Computed values

PtSn$_{4}$ (Ccce) (+1.5% biaxial strain in the (001) plane, other dimensions held) was studied in DFT (PBEsol), where its density of states within about 0.2 eV of the Fermi energy equals 0.341 states/eV per atom and its average in-plane normal stress (+ tensile, − compressive) equals 2.295 GPa. Within rSCAN, LaPd2As2 (I4/mmm) is found to have a density of states within about 0.2 eV of the Fermi energy of 0.301 states/eV per atom. GaAl (R$\bar{3}$m) (-3% biaxial strain in the (0001) plane, other dimensions held) was studied in PBE+D4, where its density of states within about 0.2 eV of the Fermi energy equals 0.372 states/eV per atom and its ⟨v$_{F}$⟩ equals 14.38 10⁵ m/s. InAl$_{5}$ (P2/m) was studied in DFT (PBE) (remark: doubtful: the k-mesh, or the interpolation on it, may be too coarse), where its density of states within about 0.2 eV of the Fermi energy equals 0.367 states/eV per atom. palladium sulfide (P6$_{3}$/mmc) was studied in r2SCAN meta-GGA, where its density of states within about 0.2 eV of the Fermi energy equals 0.496 states/eV per atom and its ⟨v$_{F}$⟩ equals 3.662 10⁵ m/s. Within DFT-LDA, HfZrSi$_{2}$ (P2$_{1}$/m) (+1% biaxial strain in the (001) plane, other dimensions held) is found to have a density of states within about 0.2 eV of the Fermi energy of 0.249 states/eV per atom. Within DFT (PBEsol), NbW (Cmmm) (at 3 GPa) is found to have a density of states within about 0.2 eV of the Fermi energy of 0.608 states/eV per atom. Cu$_{2}$TeSe (P$\bar{6}$m2) (-3% biaxial strain in the (0001) plane, other dimensions held) was studied in DFT (PBE), where its density of states within about 0.2 eV of the Fermi energy equals 0.535 states/eV per atom, its elastic strain energy equals 21.30 meV per atom and its average in-plane normal stress (+ tensile, − compressive) equals -6.423 GPa. Within DFT (PBE), B2 AgMg (Pm-3m) is found to have a density of states within about 0.2 eV of the Fermi energy of 0.294 states/eV per atom, a ⟨v$_{F}$⟩ of 12.80 10⁵ m/s, a directionally averaged bare plasma frequency of 8.413 eV and a direction-averaged resistivity scaling figure of merit (ρ$_{0λ}$) of 9.272 10⁻¹⁶ Ω m². Nb$_{2}$CGe MAX phase (P6$_{3}$/mmc) was studied in rSCAN, where its density of states within about 0.2 eV of the Fermi energy equals 0.333 states/eV per atom. SrBaRu$_{2}$O$_{6}$ (Fm$\bar{3}$m) (at 4 GPa) was studied in DFT (PBE), where its density of states within about 0.2 eV of the Fermi energy equals 0.495 states/eV per atom, its spin polarisation near the Fermi level equals 3.67 % and its largest atomic spin magnetic moment equals 1.157 μ_B. B8 aluminum arsenide was studied in WC, where its density of states within about 0.2 eV of the Fermi energy equals 0.207 states/eV per atom, its ⟨v$_{F}$⟩ equals 6.445 10⁵ m/s and its relative energy vs. the sphalerite-type polymorph equals 185.9 meV per atom. Within DFT (PBEsol), fcc zirconium is found to have a density of states within about 0.2 eV of the Fermi energy of 1.429 states/eV per atom, a ⟨v$_{F}$⟩ of 5.063 10⁵ m/s, a Voigt–Reuss–Hill shear modulus of 33.51 GPa, a VRH-averaged elastic modulus E of 90.05 GPa, a relative energy vs. the P6/mmm polymorph of 41.81 meV per atom and a Poisson's ratio (Voigt–Reuss–Hill average) of 0.344. Experiment gives Zr (P63/mmc) a Young's modulus of 94 GPa. Experiment gives Zr (hcp, P63/mmc) a shear modulus of 34.1 GPa and a Poisson's ratio of 0.33 (polycrystal, 97.6% purity, textured). Li$_{2}$IrWO$_{6}$ (R$\bar{3}$) was studied in DFT-LDA, where its density of states within about 0.2 eV of the Fermi energy equals 0.551 states/eV per atom, its spin polarisation near the Fermi level equals -41.19 % and its largest atomic spin magnetic moment equals 0.443 μ_B. Within DFT (PBE), Zr$_{4}$VC$_{5}$ (R$\bar{3}$m) (+1.5% biaxial strain in the (0001) plane) is found to have a density of states within about 0.2 eV of the Fermi energy of 0.322 states/eV per atom. CoFe (I4$_{1}$/amd) was studied in DFT (PBE), where its density of states within about 0.2 eV of the Fermi energy equals 1.148 states/eV per atom, its ⟨v$_{F}$⟩ equals 2.520 10⁵ m/s, its spin polarisation near the Fermi level equals -37.49 % and its largest atomic spin magnetic moment equals 2.461 μ_B. When CoFe (Pm-3m) is measured, the ordered moment is 2.8 μB (for Fe, ordered alloy, approximate, neutron diffraction and magnetization).